We ran DFT-PBEsol on intermetallic Mn<sub>4</sub>CoCu<sub>7</sub>Al<sub>4</sub> (space group #215) and found that its volume is 12 Å^3/atom.